Simulation summary

At the DFT-PBEsol level, the v_Hf× defect in HfZr₃Sb₂P₂ (P3m1, no. 156) (32-atom cell) shows a mean density of states in a window of roughly ±0.4 eV centred on EF of 0.475 states/eV per atom.

According to r2SCAN+D4, MgCd2STe2 (P3m1) has an average volume per atom of 31 Å³/atom.

According to MACE-MPA-0 (machine-learned potential), the Co_Fe defect in MnFe₃Si₄ (R3, no. 146) (1 in 12) has a substitution energy E_sub of -0.3 eV.

According to MS1, the (010) surface of In5NP3As (Cm) (8.1 Å film) has an EA of 4.1 eV.

At the v2-sregTM level, Hf substituting for Sc in ScCrS3 (R-3) (1 in 6) shows a theoretical largest spacing between adjacent energy levels near the Fermi level of 0.892 eV and a theoretical electronic gap between occupied and empty levels of 0.000 eV.

At the evGW@r2SCAN level, Na₃POS₃ (sodium trithiophosphate) (Cmc2₁, no. 36) shows a theoretical largest spacing between adjacent energy levels near the Fermi level of 5.856 eV and a theoretical electronic gap between occupied and empty levels of 5.856 eV.

According to MS0, the (10-11) surface of Mg2LaAs2 (P-3m1) (10.0 Å film) has a mean density of states in a window of roughly ±0.2 eV centred on EF of 0.426 states/eV per atom.

At the PET-OMAD-S (machine-learned potential) level, the v_Nb× defect (next to 1 Al and 13 Nb) in Nb₈Al (Fmmm, no. 69) (36-atom cell, Al-rich) shows a ΔEf of 2.5 eV.

At the hybrid DFT (HSE06) level, a sheet of SnPt3S2Se6 shows a theoretical largest spacing between adjacent energy levels near the Fermi level of 1.693 eV and a theoretical electronic gap between occupied and empty levels of 1.693 eV.

At the BLYP+D3(BJ) level, the Cd_Al defect in InAlTe₃ (Cc, no. 9) (1 in 6) (remark: doubtful: the moment doesn't fit the electron count, so bands are partly filled on this k-mesh) shows a theoretical largest spacing between adjacent energy levels near the Fermi level of 0.793 eV and a theoretical electronic gap between occupied and empty levels of 0.000 eV.

According to HSEsol, a (112̄0)-oriented surface of LaAu₄AgGa₂ (R3̄m, no. 166) (11.1 Å film) has a workfunction of 4.1 eV.

At the MS1 level, the Oᵢ× defect in Na₂PdH₄ (I4/mmm, no. 139) (28-atom cell, from the pure elements) (remark: doubtful: it includes the strain energy of another functional's geometry) shows a ΔEf of -2.4 eV.